Formula & Space group & Method & Heat of formation [eV/atom] \\
\hline
InB4NAs4 & R3m & r²SCAN & -0.13 \\